Calculated properties

| Compound | Symmetry | System | Theory | Remark | Result | measured |
|---|---|---|---|---|---|---|
| KAgO2 | C2/c | - | evGW0@r²SCAN | - | calculated smallest direct gap 4.346 eV | - |
| K2PbBr4 | C2/m | - | LDA | - | calculated smallest direct gap 2.849 eV | - |
| Zn6S5Se | P3m1 | - | HSE06 | - | calculated smallest direct gap 2.779 eV | - |
| In4Ga3P3As4 | R3m | -3% uniaxial strain along [0001] | PBE0 | - | calculated smallest direct gap 1.431 eV; energy relative to the unstrained cell 8.910 meV/atom; uniaxial stress, positive in tension -3.804 GPa | - |
| NaLiZrSe3 | C2/m | ε_biax = +1.6% in the (001) plane | BLYP | - | calculated smallest direct gap 1.453 eV | - |
| Rb2Li2ThO4 | C2/m | - | DSH | - | calculated smallest direct gap 7.022 eV | - |
| Na2InGaH4 | Amm2 | - | HSE06 | - | calculated smallest direct gap 1.550 eV | - |
| γ′-GaSe | - | - | rev-vdW-DF2 | - | calculated smallest direct gap 0.520 eV | GaSe (phase not stated): smallest direct gap = 2.11 eV (77 K, at zone centre, electroreflectance) |
| Mg2ZnSe2Te | I-4m2 | fixed Cd2ZnSe2Te cell | r2SCAN | - | calculated smallest direct gap 2.058 eV | - |
| AgZn2I5 | P1 | - | HSE06 | - | calculated smallest direct gap 3.541 eV | - |
| B4P3Sb | Amm2 | - | LDA | - | calculated smallest direct gap 0.643 eV | - |
| Na2SiSeO6 | R3 | - | GW (G0W0@r²SCAN) | - | calculated smallest direct gap 6.262 eV | - |
| Ba3As2O8 | R-3m | on the lattice of Ba3Ta2O8 | DD-RSH-CAM | - | calculated smallest direct gap 8.071 eV | - |
| MgGaAlO4 | Imma | - | HSE06 | - | calculated smallest direct gap 5.829 eV | - |
| Cd2AgAlTe4 | I-42m | - | r²SCAN+rVV10 | - | calculated smallest direct gap 1.395 eV | - |
| Ca2CuO2Br | R-3m | fixed Ca2CuO2Cl cell | HSE06 | - | calculated smallest direct gap 4.260 eV | - |
| Sc2S2Te | Immm | - | PBEsol | - | calculated smallest direct gap 1.068 eV | - |
| In2PAs | R3m | (0001) biaxial strain, ε_∥ = +3%, ε_⊥ = 0 | HSE06 | - | calculated smallest direct gap 0.405 eV | - |
| NaRa2O6Br | Fm-3m | (001) biaxial strain, ε_∥ = -1.5%, ε_⊥ = 0 | PBEsol | - | calculated smallest direct gap 0.824 eV | - |
| MgTiF6 | C2/m | - | HSE06 | - | calculated smallest direct gap 6.894 eV | - |
| Sr3BrCl5 | Amm2 | fixed Ba3BrCl5 cell | HSE06 | - | calculated smallest direct gap 5.879 eV | - |
| Al2BAs3 | P3m1 | -1% uniaxial strain along [0001] | HSEsol | - | calculated smallest direct gap 1.160 eV | - |
| Ba2ZnWS6 | Fm-3m | - | HSE06 | - | calculated smallest direct gap 0.541 eV | - |
| InGaSe2I2 | Cm | +1.5% biaxial strain in the (010) plane | TASK | - | calculated smallest direct gap 2.123 eV | - |
| ZnGeP2 | P-4m2 | ε_biax = +1% in the (001) plane | mBJ | - | calculated smallest direct gap 1.021 eV | unstrained ZnGeP2 (chalcopyrite, I-42d): smallest direct gap = 2.37 eV (300 K, A transition, pseudodirect material) |
| SrSn2Te3 | P-3m1 | - | GLLB-SC | - | calculated smallest direct gap 1.262 eV | - |
| CaYAgS3 | C2/m | - | HSE06 | - | calculated smallest direct gap 1.650 eV | - |
| AtCl3 | Cmc2_1 | shear strain of +3.6% between the [100] and [001] directions | HSE06+D3 | doubtful: it relaxed to a cell whose proportions differ from the given one's by over 8% | calculated smallest direct gap 2.522 eV; energy relative to the unstrained cell 0.344 meV/atom; shear stress 0.087 GPa | - |
| CsZnTlF4 | I4mm | - | HISS+SOC | - | calculated smallest direct gap 5.800 eV | - |
| AlSiP | R3m | ε_biax = +2.25% in the (11-20) plane | HSE06 | - | calculated smallest direct gap 2.458 eV | - |
| AlTe | R-3m | ε_biax = +1.5% in the (0001) plane | r²SCAN+D3(BJ) | - | calculated smallest direct gap 1.638 eV | - |
| Cd3MgSe3Te | P3m1 | - | M05 | - | calculated smallest direct gap 2.635 eV | - |